Simulation summary

As2 C1 N1 V4 (#164) was studied in PET-OMAD-S (machine-learned potential), where its shear modulus (VRH average) equals 106.5 GPa, its modulus of elasticity (Hill average) equals 271.9 GPa, its c11 equals 301.1 GPa, its c12 equals 124.4 GPa, its c13 equals 160.4 GPa and its c33 equals 352.8 GPa.
As1 Cu1 Zn1 (#63) was studied in rVV10 (remark: without LO-TO splitting), where its highest Γ-point phonon frequency equals 234 cm⁻¹.
Within GGA-PBEsol, Ca1 Pb1 Se2 (#123) (same cell size and shape as SrPbSe2) (remark: without LO-TO splitting) is found to have a highest Γ-point phonon frequency of 132 cm⁻¹.
Within HSE, Al1 B1 N2 (#160) is found to have a computed minimum vertical band gap of 5.321 eV.
Within AM05, Al2 O3 S5 W2 (#1) is found to have a formation energy from the elements of -1.1 eV atom⁻¹.
Within GGA-PBEsol, In1 La1 O3 (#194) (+1.2% biaxial strain parallel to (0001)) (remark: without LO-TO splitting) is found to have a highest Γ-point phonon frequency of 625 cm⁻¹.
Cu3 Rh1 (#187) was studied in r²SCAN+SOC, where its computed VBM–CBM gap equals 0.0 eV.
Within HSE, N5 P3 Pt4 (#146) is found to have a volume of 11 Å^3/atom.
Within r²SCAN, Al3 N2 Sb1 (#156) (same cell size and shape as Al3N2As) is found to have a mean nearest-neighbour distance of 1.979 Å and a mean Sb-site bond distance (CN = 4) of 2.548 Å.
Within HSE, Al2 Cu1 Ni4 Zn1 (#65) is found to have a volume of 12 Å^3/atom.
Be1 Ge2 P4 Pb1 (#82) was studied in GGA-PBEsol, where its lowest q = 0 optical phonon frequency ν_opt (minus sign if imaginary) equals 35.45 cm⁻¹.
Within HSE, Ag1 La1 S1 Se1 (#156) is found to have a formation energy from the elements of -1.5 eV atom⁻¹.
Within PET-MAD-S 1.6 (machine-learned potential), Ge1 In2 Ni3 (#191) (-0.8% biaxial strain parallel to (11-20)) (remark: without LO-TO splitting) is found to have a highest Γ-point phonon frequency of 297 cm⁻¹.
MoNi2 (Cmcm) was studied in r²SCAN, where its formation energy from the elements equals 0.0 eV atom⁻¹.
Within HSE12s, Mo1 N1 (#194) (+1% [0001] uniaxial strain) is found to have a density of states within about 0.2 eV of the Fermi energy of 0.270 states/eV per atom, a strain-induced change in total energy of 2.172 meV per atom and a uniaxial stress (tension positive) of 7.514 GPa.
Ag1 Cu4 Pt4 Ti1 (#47) (pressurized to 10 GPa) was studied in EAM (force field), where its lowest q = 0 optical phonon frequency ν_opt (minus sign if imaginary) equals 34.01 cm⁻¹.
Within r²SCAN, fluorite-type PtIn2 (+3% [110]/[001] shear strain) is found to have a mean nearest-neighbour distance of 2.758 Å, a shortest Pt nearest-neighbour distance of 2.758 Å and a d_max from Pt to its first coordination shell of 2.793 Å.
matlockite-type BaFCl (P4/nmm) (+3.6% shear strain between [001] and [110]) was studied in r²SCAN (remark: without LO-TO splitting), where its highest Γ-point phonon frequency equals 285 cm⁻¹.
Ge1 Hf2 O8 Sn1 (#21) was studied in r²SCAN+D3(BJ), where its computed VBM–CBM gap equals 3.7 eV.
Within HSE, LaPt2In2B (P4/mmm) (remark: without LO-TO splitting) is found to have a highest Γ-point phonon frequency of 386 cm⁻¹.
Within r²SCAN, CrWCl4F2 (P-1) (remark: doubtful: it includes the strain energy of another functional's geometry) is found to have a formation energy from the elements of -1.6 eV atom⁻¹.
Al4 Cu1 Pt1 Zr2 (#38) was studied in LDA, where its density of states within about 0.2 eV of the Fermi energy equals 0.564 states/eV per atom.
Within GGA-PBEsol, Ag1 B1 O2 (#12) is found to have a lowest q = 0 optical phonon frequency ν_opt (minus sign if imaginary) of 91.50 cm⁻¹, an average ε_∞ of 3.817 and a n_∞ (orientational average) of 1.954.
Within HSE, Bi1 Br1 Cd4 S1 Te1 (#119) (same cell size and shape as Ca4BiTeSBr) is found to have a computed VBM–CBM gap of 0.0 eV.